{"compound": "La3FeSiS7", "space_group": "P63", "system": "(10-10) surface, ending in half a plane of Fe over S, from the bulk band edges", "method": "HSE06 hybrid DFT", "ionization energy [eV]": 4.0}
{"compound": "(210) cubic strontium zirconium oxide surface", "space_group": "Pm-3m", "system": "terminated by SrO over ZrO2, from the bulk band edges", "method": "r2SCAN meta-GGA", "ionization energy [eV]": 4.3}
{"compound": "barium nickel nitride (Ba8Ni6N7)", "space_group": "C2/c", "system": "(010) slab, terminated by 2 Ba over 2 N, from the bulk band edges", "method": "r2SCAN meta-GGA", "ionization energy [eV]": 2.3}
{"compound": "(100) β-tin tetraborate surface", "system": "terminated by a half-occupied layer of SnO over B, from the bulk band edges", "method": "r2SCAN meta-GGA", "ionization energy [eV]": 5.6}
{"compound": "iridarsenite (IrAs2)", "space_group": "P21/c", "system": "(010) surface, ending in As over Ir, from the bulk band edges", "method": "r2SCAN meta-GGA", "ionization energy [eV]": 5.6}
{"compound": "Ba3NiNb2O9", "space_group": "P-3m1", "system": "(01-12) surface, ending in half a plane of O over Ba, from the bulk band edges", "method": "HSE06 hybrid DFT", "ionization energy [eV]": 6.3}
{"compound": "Ga2Al4O9", "space_group": "P-3c1", "system": "(0001) surface, ending in Ga over 3 O, from the bulk band edges", "method": "r2SCAN meta-GGA", "ionization energy [eV]": 6.7}
{"compound": "Mg(ClO4)2·2H2O", "space_group": "C2/m", "system": "(20-1) surface, ending in 2 H over O, from the bulk band edges", "method": "HSE06 hybrid DFT", "ionization energy [eV]": 9.1}
{"compound": "(011) ordered Sn0.75Ge0.25O2 surface", "space_group": "Immm", "system": "terminated by 2 O over 2 Sn, from the bulk band edges", "method": "r2SCAN meta-GGA", "ionization energy [eV]": 8.4}
{"compound": "(100) orthorhombic barium fluoride surface", "space_group": "Pnma", "system": "terminated by F over F and 2 Ba, from the bulk band edges", "method": "r2SCAN meta-GGA", "ionization energy [eV]": 7.9}
{"compound": "(11-1) AgBS2 surface", "space_group": "C2/c", "system": "terminated by S over B, from the bulk band edges", "method": "HSE06 hybrid DFT", "ionization energy [eV]": 6.0}
{"compound": "(001) Ba3SiI2 surface", "space_group": "Fddd", "system": "terminated by a half-occupied layer of Ba over I, from the bulk band edges", "method": "HSE06 hybrid DFT", "ionization energy [eV]": 2.4}
{"compound": "(010) Hf3O3N2 surface", "space_group": "Cmcm", "system": "terminated by 2 O over 2 Hf, from the bulk band edges", "method": "HSE06 hybrid DFT", "ionization energy [eV]": 6.9}
{"compound": "(100) K2Mn(SO4)2·2H2O surface", "space_group": "P-1", "system": "terminated by O over O, O and H, from the bulk band edges", "method": "r2SCAN+U", "ionization energy [eV]": 5.9}
{"compound": "LaYO2(O2)", "space_group": "Cm", "system": "(010) slab, terminated by LaYO2(O2) over LaYO2(O2), from the bulk band edges", "method": "HSE06 hybrid DFT", "ionization energy [eV]": 5.5}
{"compound": "(111) sulvanite-type copper tantalum telluride surface", "system": "terminated by Ta over Te, from the bulk band edges", "method": "r2SCAN+rVV10", "ionization energy [eV]": 4.2}